First-principles data

Task: estimate the DFT (PBE) result for the (100) surface of Pb4SnSe5 (space group I4/mmm) (4.4 Å film).
Answer: γ_surf 0.17 J m-2

Task: estimate the DFT (PBEsol) result for a bromine-on-selenium substitution (site 2 of 2) in NaPt2Se3 (space group P6_3mc) (1 in 12).
Answer: calculated width of the largest electronic gap close to EF 0.396 eV and calculated gap between the highest occupied and lowest unoccupied levels 0.000 eV